Calculated properties

compound	space group	system	theory	remark	net magnetic moment μ [μ_B/atom]
lithium thallium titanium chloride LiTl₂TiCl₆	#164	(101̄0) slab, 11.9-Å-thick slab	r2SCAN	-	0.1
rock-salt plutonium monoantimonide	-	(110) slab, 10.9-Å-thick slab	r2SCAN	doubtful: the cell isn't fully relaxed	2.5